Computed values

With DFT (PBEsol), we obtain for a neutral Co vacancy in HfCoGe (P4/nmm) (24-atom cell, from the pure elements) a ΔEf of 1.43 eV.